First-principles data

We ran transition-state theory on optB88-vdW//r2SCAN+rVV10 on RuO4 adsorbed on hydroxylated (-111) surface of monoclinic HfO2 with terminal and bridging OH coverages of 2.3 and 2.3 nm⁻², respectively (1.31 nm² cell, gas at 10 Pa) (remark: not checked against measurements) and found that its common logarithm of the fraction of sites occupied by the intact molecule at equilibrium at 250 °C, disregarding reactions is -2.7.